Calculated properties

With DFT-PBEsol, we obtain for a (11-20)-oriented surface of Cd₂HgS₂Se in P3m1 (film 8.4 angstroms in thickness) a calculated bandgap energy of 1.20 eV. Calculations on B2 AlCo in Pm-3m with DFT-PBE yield a cell volume per atom of 11.7 Å³/atom. With DFT (LDA), we obtain for the neutral N_Si defect in beta-N₄Si₃ (28-atom cell, N-rich growth conditions) (remark: doubtful: it includes the strain energy of another functional's geometry) a defect formation enthalpy ΔHf of 5.65 eV. With MS2, we obtain for the Li_Be defect in wurtzite BeO in P6₃mc (+2.4% equibiaxial strain parallel to (0001), Li doping level 12.5%) a net spin magnetisation per cell of 1 μ_B and a largest single-site spin moment (m_max) of 0.165 μ_B. Calculations on alpha-NaFeO2-type HfN₂Sr with PET-MAD-S 1.6 (machine-learned potential) yield an E_f of -1.65 eV atom⁻¹. With DFT-PBEsol, we obtain for inverse perovskite Ba₃OPb a calculated bandgap energy of 0.00 eV. Calculations on a nanosheet of I₆InTl₅ with DFT-HSE06 yield a calculated bandgap energy of 3.04 eV. With HSE06@PBE, we obtain for the neutral Te_Se defect in Ge₃SSeTe in P3m1 (24-atom supercell) a calculated largest eigenvalue gap in the neighborhood of the Fermi level of 0.339 eV and a calculated E_gap (HOMO-LUMO) of 0.339 eV. With PET-OMAD-S (machine-learned potential), we obtain for a (100)-oriented surface of Cd₅S₃Se₂ in I-4m2 (film 8.4 angstroms in thickness) a γ_surf of 0.37 J m⁻². With DFT-r2SCAN, we obtain for H₄LiN₂Na in Fdd2 (remark: doubtful: the cell and its end members may not have kept one structure) a formation energy referenced to the Fddd phases of NaH₂N and LiH₂N of 13.88 meV/atom. Calculations on CoGe₂NiSi₂ in R3m with DFT-PBE yield a density of states N(E) averaged over approximately EF ± 0.4 eV of 0.262 states/eV per atom. Calculations on Al₄As₂PSb in P-42m with rSCAN yield a calculated largest eigenvalue gap in the neighborhood of the Fermi level of 0.957 eV and a calculated E_gap (HOMO-LUMO) of 0.957 eV. Calculations on Bi₂SSb₂Te₅ in Cm with DFT-PBEsol yield a shortest nearest-neighbor distance of 2.610 Å. Calculations on a (100)-oriented surface of NbO₄Sc in Pmn2₁ (film 10.2 angstroms in thickness) with DFT-PBEsol yield an avg. NN distance rNN of 1.902 Å, an extent of the slab's atomic coordinates along the surface normal of 10.64 Å and a shortest nearest-neighbor distance of 1.717 Å. Calculations on the neutral v_Fe defect in Fe in I4/mmm (32-atom supercell) with DFT-PBE yield a density of states N(E) averaged over approximately EF ± 0.4 eV of 1.265 states/eV per atom, a spin polarisation near the Fermi level of 0.00 %, a net spin magnetisation per cell of 2.618 μ_B and a largest single-site spin moment (m_max) of 2.029 μ_B. Calculations on the (11-20) surface of TaWN2 in P3m1 (7.6 Å film) with DFT-PBEsol yield a workfunction of 3.94 eV.